First-principles data

Compound & Symmetry & System & Method & Mean outward shift of the defect site's first shell of neighbours [Å] & Largest shift of a host atom [Å] \\
\hline
Mg$_{3}$CdZn$_{2}$Se$_{6}$ & P3m1 & neutral V$_{Mg}$ defect (site 2 of 3), 36-atom supercell & DFT (r2SCAN) & -0.110 & 0.156 \\